HfFe8Al3 (P3m1)
functional: r2SCAN
mean net atomic charge of Hf from Bader analysis: 1.44 e
mean net atomic charge of Fe from Bader analysis: -0.56 e
mean net atomic charge of Al from Bader analysis: 1.02 e

Mg8Zr (#139)
functional: r2SCAN
real permittivity ε′ at 633 nm: -18
imaginary dielectric function ε_2(633 nm): 33

Nb2SiTe4 (#10)
functional: r2SCAN+rVV10
number of electrons in occupied 4d states per Nb atom: 4.3
DOS-weighted average of E − E_F over occupied Nb 4d states: -2.65 eV
number of electrons in occupied 3p states per Si atom: 2.7
number of electrons in occupied 5s states per Te atom: 1.8
DOS-weighted average of E − E_F over occupied Te 5s states: -11.40 eV
number of electrons in occupied 5p states per Te atom: 4.1

Ta2MnRh9 (P4/mmm)
functional: r2SCAN
tantalum electric field gradient (V_zz): -1.73 ×10²¹ V/m²
Ta quadrupolar asymmetry parameter η_Q: 0.00
Ta quadrupolar coupling constant C_Q (absolute value): 132 MHz
highest NQR transition frequency for Ta: 28.4 MHz
manganese electric field gradient (V_zz): 0.28 ×10²¹ V/m²
Mn quadrupolar asymmetry parameter η_Q: 0.00

LiSc2SbO6 (R3)
functional: r2SCAN
number of electrons in occupied 2p states per O atom: 5.0
centroid of the occupied O 2p PDOS (E_VBM = 0): -1.57 eV

Cu4TaZn5 (#123)
functional: r2SCAN
ΔH_f: -0.10 eV per atom

FeMgO7P2 (#2)
functional: r2SCAN+U
elastic constant C44: 43.9 GPa
elastic constant C55: 42.3 GPa
elastic constant C66: 48.2 GPa
elastic constant C14: -0.1 GPa
elastic constant C15: 33.8 GPa
elastic constant C16: 1.1 GPa

CaSe (#160)
functional: r2SCAN+rVV10
mean net atomic charge of Ca from Bader analysis: 1.49 e
mean net atomic charge of Se from Bader analysis: -1.49 e

Pd3SbSn (#8)
functional: r2SCAN
average volume per atom: 19.1 A^3/atom

Fe2Ni2Pd2Pt (#12)
functional: r2SCAN
ΔH_f: -0.13 eV per atom

Ni5SnSi (P4/mmm)
functional: r2SCAN
number of electrons in occupied 3d states per Ni atom: 8.9
DOS-weighted average of E − E_F over occupied Ni 3d states: -1.93 eV
number of electrons in occupied 5s states per Sn atom: 1.4
DOS-weighted average of E − E_F over occupied Sn 5s states: -8.68 eV
number of electrons in occupied 5p states per Sn atom: 3.0
DOS-weighted average of E − E_F over occupied Sn 5p states: -4.43 eV

C22H14O (#2)
functional: r2SCAN + SOC
spin splitting ΔE_VB: 0.00 meV
valence-band spin-splitting strength α_v: 0.00 eV Å
energy separation of the spin-split conduction bands: 0.00 meV
spin-splitting coefficient α_CB: 0.00 eV Å